Q: What does DFT-r2SCAN give for AgAu<sub>2</sub> in No. 71 (remark: without LO-TO splitting)?
A: The highest zone-center phonon frequency is 133 cm-1.

Task: estimate the GFN1-xTB (tight binding) result for Al<sub>7</sub>As<sub>3</sub>P<sub>2</sub>Sb<sub>2</sub> in No. 160 (remark: without LO-TO splitting).
Answer: highest zone-center phonon frequency 461 cm-1